Q: What does r2SCAN+rVV10 give for W3N2 (space group R-3m)?
A: The average volume per atom is 11.2 Å³/atom.

Task: estimate the vdW-DF-C09 result for LuSeCl (space group No. 216).
Answer: hole effective mass (harmonic mean over directions) 0.580 mₑ, G_Hill 19.39 GPa, VRH Young's modulus 53.44 GPa, elastic tensor component C11 164.6 GPa and elastic tensor component C12 27.46 GPa

Task: estimate the r2SCAN+D3(BJ) result for CsHO (space group No. 36) (+3% equibiaxial strain in (001), other strain components zero).
Answer: lowest optical phonon frequency at Γ (imaginary shown as negative) 47.25 cm⁻¹, average ε∞ 2.711 and orientationally averaged refractive index in the long-wavelength limit 1.647

Task: estimate the GGA-PBEsol result for In2AlP2As (space group No. 119) (pressurized to 1 GPa).
Answer: lowest optical phonon frequency at Γ (imaginary shown as negative) 52.55 cm⁻¹, mean phonon thermal conductivity κph at a temperature of 300 K 18.39 W/mK, κL (⊥ c, 300 K) 21.24 W/mK and Tr(κL)/3 at 300 K with zero isotopic mass variance 18.42 W/mK

Q: What does r²SCAN give for Sc4SnSiO4 (space group No. 65)?
A: The formation enthalpy is -2.57 eV per atom.

Task: estimate the WC result for L10 MnPd (space group No. 123).
Answer: near-Fermi-level density of states (DOS, window half-width ≈ 0.4 eV) 0.464 states/eV per atom and maximum spin magnetic moment on a single atom 3.653 Bohr magnetons
As measured, MnPd (CuAuI type, P4/mmm) has an ordered moment of 4.4 μB (for Mn, 298 K, neutron diffraction).

Task: estimate the HSE result for NaAuF2 (space group No. 194).
Answer: calculated Eg^dir 2.100 eV, hole effective mass (harmonic mean over directions) 1.450 mₑ and median optical transition energy E_med 6.864 eV

Q: What does HSE give for Sc2PBi (space group No. 194) (+1.5% equibiaxial strain in (11-20), other strain components zero)?
A: The near-Fermi-level density of states (DOS, window half-width ≈ 0.2 eV) is 0.272 states/eV per atom, the ΔE vs. the undeformed cell is 5.941 meV atom⁻¹ and the mean in-plane stress (negative in compression) is 2.738 GPa.